At the r2SCAN+rVV10 with HSE06 band edges level, the KZnF$_{3}$(100) (Pm$\bar{3}$m)/CaZrO$_{3}$(010) (Pnma) heterojunction shows a hole barrier from the film into the substrate of -1.72 eV and an electron barrier from the substrate into the film of -0.971 eV.

At the r2SCAN+rVV10 level, a film of SrBi$_{2}$Ta$_{2}$O$_{9}$(100) (Cmc2$_{1}$) on CuAlO$_{2}$(10$\bar{1}$0) (P6$_{3}$/mmc) shows a work of separation of 0.669 J m-2, a shortest nearest-neighbour distance across the interface of 1.87 Å and an interface dipole potential of 0.606 eV.

According to r2SCAN+rVV10, F-43m ZnS(110) on R-3m GeSb2Te4(0001) has a work of separation of 0.268 J m-2, a shortest nearest-neighbour distance across the interface of 3.40 Å and an interface dipole potential of 0.289 eV.

At the r2SCAN+rVV10 with HSE06 band edges level, Fm-3m LiF(100) on Pnma BeAl2O4(100) shows a hole barrier from the film into the substrate of -3.16 eV and an electron barrier from the substrate into the film of 0.287 eV.

At the r2SCAN with HSE06 band edges level, Al/AlP(001) (remark: this method failed a lab check: a barrier's change between two contacts on one III–V crystal; this method failed a lab check: a barrier's change between two nitrides or other such compounds on Si or Ge) shows an n-SBH of 0.704 eV and a p-SBH of 1.55 eV.

According to a fit to the RPA's screening (on r2SCAN's bands), LuScO$_{3}$ (R3c) has an inverse range of the dielectric screening of 1.47 Å⁻¹.

At the r2SCAN+rVV10 with HSE06 band edges level, P-3m1 Ta2C(10-10) on Pna21 MgSiN2(100) (remark: this method failed a lab check: a barrier's change between two metals on one substrate) shows an n-SBH of 2.79 eV and a p-SBH of 2.80 eV.

According to r2SCAN+rVV10, a film of NaF(100) (Fm$\bar{3}$m) on HgI$_{2}$(001) (P4$_{2}$/nmc) has a work of separation of 0.159 J m-2, a shortest nearest-neighbour distance across the interface of 3.35 Å and an interface dipole potential of -0.334 eV.

According to r2SCAN+rVV10, Nb(110) on Al-ended Ti3AlC2(0001) (312 MAX structure) has a work of separation of 3.89 J m-2, an effective work of adhesion min(W$_{sep}$, 2γ_metal) of 3.89 J m-2, an equilibrium wetting angle θ$_{eq}$ of 55.2 ° and an equilibrium interface separation d$_{eq}$ of 2.27 Å.

At the r2SCAN+rVV10 level, beta-TeO$_{3}$ (partner: Ag(001)) shows a work of adhesion to Ag(001) (r2SCAN+rVV10) of 1.79 J m-2, a wetting ratio with the silver (001) surface calculated using r2SCAN with the rVV10 van der Waals correction of 0.70 and an Ag(001) interface energy σ$_{int}$ from r2SCAN+rVV10 of 1.11 J m-2.

At the a dielectric-dependent hybrid + SOC level, the interface of AgTaO$_{3}$ with NaSbO$_{3}$ (substrate: LaAl$_{0.75}$Ga$_{0.25}$O$_{3}$(001)) (remark: this method failed a lab check: barrier for electrons) shows an electron barrier from the first layer into the second layer of -0.858 eV.

At the r2SCAN+rVV10 level, a film of Na$_{2}$Se(111) (Fm$\bar{3}$m) on Ba$_{3}$P$_{2}$O$_{8}$(0001) (R$\bar{3}$m) shows a work of separation of 0.510 J m-2, a shortest nearest-neighbour distance across the interface of 2.26 Å and an interface dipole potential of 1.19 eV.

At the r2SCAN+rVV10 with HSE06 band edges level, P4/nmm BiOI(001) on I41/a BaWO4(001) shows a hole barrier from the film into the substrate of 0.931 eV and an electron barrier from the substrate into the film of -3.27 eV.

According to r2SCAN+rVV10, Sr(001)/La$_{2}$O$_{3}$(0001) has an equilibrium interface separation d$_{eq}$ of 2.33 Å.

According to HSE06 + SOC, the interface of In$_{0.5}$Al$_{0.375}$Ga$_{0.125}$As with In$_{0.625}$Al$_{0.375}$As (substrate: InP(001)) has an electron barrier from the first layer into the second layer of -0.0126 eV, a hole barrier from the first layer into the second layer of -0.0327 eV, a calculated E$_{g}$(first layer) of 1.19 eV and a calculated E$_{g}$(second layer) of 1.15 eV.

According to r2SCAN+rVV10, P63mc AlN(10-10) on P3221 SiO2(10-10), fit 2 has a shortest nearest-neighbour distance across the interface of 1.72 Å.